DFT results

pristine surface of amorphous InGaZnO4, surface In atom (bonded to 3 O, and to C of the adsorbate; 0.5 Å below the adsorbate-free surface's top heavy atom) beside reacted MgCp2 (split into C5H5Mg (on O and Zn) and C5H5 (on In)), coverage 0.86 per nm²; PBEsol ΔSCF on r²SCAN+rVV10 geometries (remark: its lab check passed, but had no case like this; one small patch, and a learned potential made the glass; other products may be lower); In 3d5/2 CLS relative to the substrate component: -0.06 eV